When CaIn3 in P63/mmc is calculated with OFR2, the density of states N(E) averaged over approximately E<sub>F</sub> ± 0.4 eV is 0.510 states/eV per atom.

We ran r2SCAN+D3(BJ) on W<sub>4</sub>Te<sub>7</sub>S in Pm and found that its theoretical band gap E<sub>g</sub> is 0.00 eV.

When Zr<sub>2</sub>PtGe in P2<sub>1</sub>/m is calculated with HSE06, the density of states N(E) averaged over approximately E<sub>F</sub> ± 0.2 eV is 0.535 states/eV per atom.

We ran PET-OMat-S (machine-learned potential) on LaTi<sub>2</sub>Zn<sub>9</sub> in R-3m and found that its c<sub>44</sub> is 59.71 GPa and its ν<sub>VRH</sub> is 0.227.